Simulation summary

PET-OMat-S (machine-learned potential) run on BaZnO2 (space group Cmcm), at 5 GPa finished: lattice thermal conductivity at 300 K, averaged over x, y and z = 5.120 W/mK, average lattice thermal conductivity of the isotopically pure crystal at 300 K = 5.159 W/mK
SevenNet-0 (machine-learned potential) run on rhombohedral NaYIn2Br6 (space group R3, no. 146) finished: atomic volume = 36.2 Å³ per atom
GFN1-xTB (tight binding) run on rhombohedral HfSi5C6 (space group R3, no. 146), +3% isotropic strain within the (0001) plane finished: atomic volume = 12.6 Å³ per atom
DFT-r2SCAN run on rhombohedral CsClF6 (space group R-3, no. 148) finished: formation enthalpy = -1.29 eV/atom
PET-OMAD-S+D3(BJ) (machine-learned potential) run on SrMgPCl (space group P3m1) finished: formation enthalpy = -1.51 eV/atom
DFT-r2SCAN run on orthorhombic Ag2ScF5 (space group Immm, no. 71), lattice fixed to that of Ag2AlF5 finished: nearest-neighbor distance averaged over all atoms = 2.040 Å, average Sc-site bond length (6 nearest neighbors) = 1.944 Å
MACE-MPA-0 (machine-learned potential) run on Co4Si (space group I4/m) finished: C44 = 127.1 GPa, VRH Poisson's ratio = 0.326, polycrystalline longitudinal elastic wave velocity v_l = 6.301 km/s, S-wave velocity of the polycrystalline material = 3.199 km/s, Debye temperature Θ_D from the average sound velocity = 484.4 K
DFT-r2SCAN run on rhombohedral CaSnTe2 (space group R-3m, no. 166), lattice fixed to that of SrSnTe2 finished: nearest-neighbor distance averaged over all atoms = 3.286 Å, average Ca-site bond length (6 nearest neighbors) = 3.284 Å
DFT-r2SCAN run on monoclinic Sc2TaNbO8 (space group C2, no. 5) finished: static ε_r = 27.2
DFT-PBEsol run on tetragonal Zn5OSe4 (space group I-4m2, no. 119) (remark: doubtful) finished: average ε_∞ = 7.635, long-wavelength refractive index n_∞ averaged over polarisation directions = 2.763
HSE06+D3(BJ) run on trigonal Hf4TiS6Se4 (space group P3m1, no. 156), +1% strain along the [1-100] axis, no transverse cell relaxation finished: theoretical lowest direct band-gap energy E_dir = 0.956 eV, energy difference ΔE with respect to the unstrained lattice = 0.996 meV atom⁻¹, uniaxial tensile stress (negative in compression) = 1.455 GPa
PBEsol+D3(BJ) run on cubic Si4C3Ge (space group P-43m, no. 215), -1.5% isotropic strain within the (001) plane (remark: doubtful: the k-mesh, or the interpolation on it, may be too coarse) finished: electronic density of states near the Fermi level (within about 0.2 eV) = 0.149 states/eV per atom
DFT-r2SCAN run on tetragonal Zr3FeZn2 (space group P4/mmm, no. 123) finished: magnetic moment = 0.07 μB per atom
DFT-r2SCAN run on cubic Nb2TiMo (space group Fm-3m, no. 225), lattice fixed to that of Nb2WMo finished: electrical resistivity at 300 K = 24.9 uOhm cm
DFT-r2SCAN run on LaHfNbO6 (space group P-31c), +1% biaxial strain in the (0001) plane, other dimensions held finished: min. optical phonon freq. at Γ (imag. as negative) = 64.83 cm-1, average ε_∞ = 4.305, long-wavelength refractive index n_∞ averaged over polarisation directions = 2.075, optical anisotropy Δn (n_e − n_o) = -0.192
r2SCAN+rVV10 run on tetragonal SnGeO2 (space group P4/nmm, no. 129) (remark: without LO-TO splitting) finished: maximum zone-center phonon frequency (no LO-TO splitting) = 557 cm-1
MACE-MPA-0 (machine-learned potential) run on LaNi2Ga (space group R-3m) finished: C44 = 24.66 GPa, VRH Poisson's ratio = 0.321, polycrystalline longitudinal elastic wave velocity v_l = 4.210 km/s, S-wave velocity of the polycrystalline material = 2.162 km/s, Debye temperature Θ_D from the average sound velocity = 272.4 K
DFT-r2SCAN run on La3RuZn2 (space group P4/mmm) finished: electronic density of states near the Fermi level (within about 0.2 eV) = 0.994 states/eV per atom
DFT-PBEsol run on monoclinic Al3BN2As2 (space group Cm, no. 8) (remark: without LO-TO splitting) finished: maximum zone-center phonon frequency (no LO-TO splitting) = 794 cm-1
MACE-MPA-0 (machine-learned potential) run on Zr3IrRh2Zn3 (space group P-62m) finished: atomic volume = 17.2 Å³ per atom
DFT-PBEsol run on KZrF5 (space group Immm) (remark: without LO-TO splitting) finished: maximum zone-center phonon frequency (no LO-TO splitting) = 593 cm-1
DFT-PBEsol run on tetragonal SrCo2CuO4 (space group P4/mmm, no. 123) finished: atomic volume = 13.0 Å³ per atom
DFT-PBEsol run on InB3P2Sb2 (space group C2) finished: Hill shear modulus = 68.43 GPa, E_Hill = 168.1 GPa, VRH Poisson's ratio = 0.228, empirical Vickers hardness estimate = 10.33 GPa, polycrystalline longitudinal elastic wave velocity v_l = 5.996 km/s, S-wave velocity of the polycrystalline material = 3.559 km/s
HSE12s run on tetragonal MgSn8 (space group I4/mmm, no. 139) finished: electronic density of states near the Fermi level (within about 0.2 eV) = 0.465 states/eV per atom